Simulation summary

formula; space group; method; computed energy gap [eV]; measured
orthorhombic NaSc(BH4)4; Cmcm; HSE06 hybrid DFT; 6.39; -
orthorhombic Cs2CuSb; Cmcm; HSE06 hybrid DFT; 1.89; -
monoclinic PbCl4; C2/c; r2SCAN+rVV10; 2.02; -
monoclinic C12H26O2; P2_1/c; HSE06 hybrid DFT; 7.46; -
triclinic MgCrO3; P-1; HSE06 hybrid DFT; 2.30; -
hexagonal HfI3; P6_3/mcm; HSE06 hybrid DFT; 0.00; -
monoclinic N2S3O; Cc; HSE06 hybrid DFT; 3.04; -
trigonal Sr4Ta2O9; P-3c1; r2SCAN meta-GGA; 4.71; Sr4Ta2O9 (cubic): band gap 4.81 eV (powder)
hexagonal BaOsH9; P6_3/mmc; HSE06 hybrid DFT; 0.00; -
tetragonal Be2Am2SiO7; P-42_1m; HSE06 hybrid DFT; 3.26; -
cubic Rb4MgCd3Cl12; Im-3m; HSE06 hybrid DFT; 3.65; -
monoclinic MnNpCl5; C2/c; HSE06 hybrid DFT; 3.58; -
Ca5Si2O8(SO4); Pnma; HSE06 hybrid DFT; 6.20; -
monoclinic LiSb3O8; P2_1/c; GW (G0W0 from r2SCAN); 3.64; -
tetragonal BeMnSe2; I-42d; r2SCAN meta-GGA; 2.76; -
orthorhombic RaHgF5; Immm; HSE06 hybrid DFT; 0.58; -
tetragonal ScPd6Bi; P4/mmm; r2SCAN meta-GGA; 0.00; -
tetragonal Rb2TlZnCl5; I4/mcm; HSE06 hybrid DFT; 5.18; -
rhombohedral PdGeF6; R-3; HSE06 hybrid DFT; 4.33; -
orthorhombic BaMg7Al5; Imm2; r2SCAN meta-GGA; 0.00; -
rhombohedral PuPtH6; R-3m; HSE06 hybrid DFT; 0.00; -
tetragonal Ni3PdAl4; P4/mmm; r2SCAN meta-GGA; 0.00; -
trigonal Ba2SrTe3; P-3m1; HSE06 hybrid DFT; 2.30; -
orthorhombic FrNiPdF5; Imma; HSE06 hybrid DFT; 3.14; -